Formula	Space group	System	Theory	Remark	Theoretical energy band gap [eV]	measured
Hf3AuN	Pm-3m, no. 221	+2% equibiaxial strain in (110), other strain components zero	HSE06	-	0.00	-
CsVN2	Fd-3m	+1% uniaxial strain along [110], other dimensions held	HSE06	-	1.23	-
Cs6O2ClBr	Cmmm, no. 65	-	HSE06	-	1.83	-
LaPdCuCd	R3m	on the lattice of LaPdCuZn	HSE06	-	0.00	-
Ti5Pb	Cmmm, no. 65	-	r2SCAN+SOC	-	0.00	-
SrLaVO4	Fmm2, no. 42	-	HISS	doubtful: the cells may be in different spin or electronic states, so their differences needn't come from the stated change	2.27	-
C4S6	P21/c, no. 14	-3% equibiaxial strain in (010), other strain components zero	HSE06+D3	-	2.45	-
Zr2Te	P63/mmc, no. 194	-	HSE06	-	0.00	-
tantalum(IV) selenide (TaSe2)	P-6m2, no. 187	(0001)-plane biaxial strain: +4.5%	rev-vdW-DF2	-	0.00	unstrained TaSe2 (phase not stated): band gap = 0 eV (a metal, no gap)
half-Heusler DyAuPb	-	-	PBEsol+U	-	0.00	-
TaNb5Mo6	Immm, no. 71	(100)-plane biaxial strain: +1.5%	PBEsol	-	0.00	-
Pd4AgAu2	C2, no. 5	Imm2-ordered	LDA	-	0.00	-